formula & case & functional & remark & ground-state Bader charge of O [e] & Bader charge on O in the core-hole state, including the charge of the hole [e] \\
\hline
clean surface of HfO$_{2}$ in the amorphous phase & surface O atom (bonded to H and 2 Hf; 0.4 Å below the adsorbate-free surface's top heavy atom) beside reacted HF (split into F (on Hf) and H (on O)), θ = 0.84 nm⁻² & r2SCAN on r2SCAN+rVV10 geometries & one small patch, and a learned potential made the glass; other products may be lower & -1.31 & -0.82 \\